CoYSi2 (Cmcm, no. 63)
functional: DFT-PBEsol
remark: not checked against measurements
electron-phonon coupling constant λ: 0.466
λtr along the a axis: 0.461
transport electron-phonon coupling constant λtr along b: 0.506
λtr along the c axis: 0.463
logarithmic mean phonon energy, ω_log: 19.3 meV